First-principles data

Formula & Symmetry & Theory & Result & experiment \\
\hline
Co2Ni2GeSi & P4mm & DFT-PBEsol & density 8.209 g/cm3; ⟨d$_{NN}$⟩ 2.255 angstrom; cell parameter a 3.387 angstrom; lattice constant c 5.923 angstrom; average distance from the Co site to its 13 nearest neighbors 2.664 angstrom & - \\
BaCo$_3$Cu$_2$ & P6/mmm & DFT (r2SCAN) & density 7.633 g/cm3; ⟨d$_{NN}$⟩ 2.634 angstrom; cell parameter a 5.129 angstrom; lattice constant c 4.212 angstrom; average distance from the Co site to its 8 nearest neighbors 2.570 angstrom & - \\
Al5GaSb5As & P1 & hybrid DFT (HSE06) & density 4.372 g/cm3; ⟨d$_{NN}$⟩ 2.585 angstrom; cell parameter a 6.080 angstrom; cell parameter along the b axis 7.446 angstrom; lattice constant c 8.604 angstrom; average distance from the Sb site to its 4 nearest neighbors 2.662 angstrom & - \\
rock salt mercury selenide & - & DFT (r2SCAN) & density 9.826 g/cm3; ⟨d$_{NN}$⟩ 2.869 angstrom; cell parameter a 5.739 angstrom; minimum distance from Hg to any other atom 2.869 angstrom & HgSe (zincblende, F-43m): density 8.27 g/cm³ \\
VMoSi3C5 & P3m1 & DFT (r2SCAN) & density 4.385 g/cm3; ⟨d$_{NN}$⟩ 1.904 angstrom; cell parameter a 3.097 angstrom; lattice constant c 13.28 angstrom; average distance from the V site to its 4 nearest neighbors 1.939 angstrom & - \\
Zr3TaAu8 & Immm & DFT (r2SCAN) & density 15.51 g/cm3; ⟨d$_{NN}$⟩ 2.740 angstrom; cell parameter a 4.687 angstrom; cell parameter along the b axis 8.136 angstrom; lattice constant c 11.40 angstrom; average distance from the Zr site to its 14 nearest neighbors 3.039 angstrom & - \\
InRu$_4$Ti & F-43m & DFT (r2SCAN) & density 10.07 g/cm3; ⟨d$_{NN}$⟩ 2.691 angstrom; cell parameter a 7.205 angstrom; average distance from the Ru site to its 6 nearest neighbors 2.547 angstrom & - \\
As$_3$MoPRe & Cm & DFT (r2SCAN) & density 9.197 g/cm3; ⟨d$_{NN}$⟩ 2.463 angstrom; cell parameter a 8.847 angstrom; cell parameter along the b axis 3.325 angstrom; lattice constant c 7.626 angstrom; conventional unit-cell parameter β 120.0 deg & - \\